## monoclinic AlO₄Ta [P2/c]
DD-RSH-CAM with spin-orbit coupling results
calculated DD-RSH-CAM minimum direct gap minus fundamental gap: 0.25 eV

## monoclinic Cu₃LiO₆Zr₂ [C2/m]
DD-RSH-CAM with spin-orbit coupling results
calculated DD-RSH-CAM minimum direct gap minus fundamental gap: 0.17 eV

## Si2As2H7 [P-1]
DD-RSH-CAM with spin-orbit coupling results
calculated DD-RSH-CAM minimum direct gap minus fundamental gap: 0.12 eV

## rhombohedral O₈Sr₃V₂ [R-3m]
DD-RSH-CAM with spin-orbit coupling results
calculated DD-RSH-CAM minimum direct gap minus fundamental gap: 0.23 eV

## SrCaSi [Pnma]
DD-RSH-CAM with spin-orbit coupling results
calculated DD-RSH-CAM minimum direct gap minus fundamental gap: 0.02 eV

## chalcopyrite GaAlAs2 [I-42d]
DD-RSH-CAM with spin-orbit coupling results
calculated DD-RSH-CAM minimum direct gap minus fundamental gap: 0.00 eV

## B2AsP [Pna21]
DD-RSH-CAM with spin-orbit coupling results
calculated DD-RSH-CAM minimum direct gap minus fundamental gap: 0.00 eV

## rhombohedral AlF₆In [R-3]
DD-RSH-CAM with spin-orbit coupling results
calculated DD-RSH-CAM minimum direct gap minus fundamental gap: 0.13 eV